DFT results

Within revTPSS, rhombohedral cadmium germanium nitride (R-3m, rhombohedral) is found to have a volume per atom of 16.3 A^3/atom.